the reaction Ru(dmpd)2(g) + 28 H2O(g) → Ru(s) + 14 CO2(g) + 39 H2(g), dmpd: 2,4-dimethylpentadienyl by optB88-vdW//rev-vdW-DF2 (remark: this method missed its lab check, putting depositions too far uphill) => ΔE_elec of reaction 12.26 eV, ΔG_rxn (200 °C, each gas at 1 bar) -7.11 eV, ΔG_rxn (300 °C, each gas at 1 bar) -9.71 eV, ΔG_rxn (400 °C, each gas at 1 bar) -12.40 eV
reaction Mo(PhEt)2(g) + 16 HCOOH(g) → Mo(s) + 32 CO(g) + 26 H2(g), PhEt: ethylbenzene by r²SCAN+rVV10//rev-vdW-DF2 (remark: this method missed its lab check, putting depositions too far uphill) => ΔE_elec of reaction 43.72 eV, ΔG_rxn (200 °C, each gas at 1 bar) 9.58 eV, ΔG_rxn (300 °C, each gas at 1 bar) 3.88 eV, ΔG_rxn (400 °C, each gas at 1 bar) -1.85 eV
the reaction Rh(acac)3(g) + 3/2 CH3OH(g) → Rh(s) + 3 Hacac(g) + 3/2 HCHO(g), Hacac: acetylacetone (enol), acac: acetylacetonate by r²SCAN+rVV10//rev-vdW-DF2 (remark: this method missed its lab check, putting depositions too far uphill) => ΔE_elec of reaction 1.43 eV, ΔG_rxn (200 °C, each gas at 1 bar) -0.58 eV, ΔG_rxn (300 °C, each gas at 1 bar) -0.93 eV, ΔG_rxn (400 °C, each gas at 1 bar) -1.28 eV